{"compound": "anatase TiO2(001) with a terminal hydroxyl coverage of 4.7 OH/nm²", "system": "reaction O-H* + Ti(NEtMe)4 → O-Ti(NEtMe)3* + HNEtMe (first ligand exchange), 1.28 nm² surface cell", "method": "r²SCAN+rVV10", "d_Ti-O (new bond, final state) [Å]": 1.93}